Calculated properties

Pu(OH)2Br (P21/m); DFT-r2SCAN; E$_{f}$ -2.03 eV/atom
CaPt2Si2 (I4/mmm); DFT-r2SCAN; E$_{f}$ -0.93 eV/atom
Sc-Ni-Al compound Sc$_{8}$Ni$_{2}$Al (No. 12); DFT-r2SCAN; E$_{f}$ -0.23 eV/atom
Hf-Ti-Mo-Al compound HfTiMoAl (No. 216); DFT-r2SCAN; E$_{f}$ -0.28 eV/atom
Sc$_{2}$Cr$_{4}$Ge$_{3}$C$_{3}$ (No. 15); DFT-r2SCAN; E$_{f}$ -0.36 eV/atom
C$_{13}$H$_{11}$NO$_{3}$S (No. 2); r2SCAN+rVV10; E$_{f}$ -0.19 eV/atom
Sr2Ca2Cu3GaO9 (Ima2); DFT-r2SCAN; E$_{f}$ -2.11 eV/atom
BiMnFeAmO$_{6}$ (No. 4); r2SCAN+U; E$_{f}$ -2.07 eV/atom